Simulation summary

Within r2SCAN, PdCu<sub>3</sub> in Cmcm is found to have an electron-phonon resistivity at 300 K of 3.3 micro-ohm cm.